Calculated properties

compound  symmetry  system  functional  remark  γ_surf [J m-2]
Ru4NiAl5  #123  (110) face, 8.4 Å thick  BEEF-vdW  doubtful: it includes the strain energy of another functional's geometry  2.22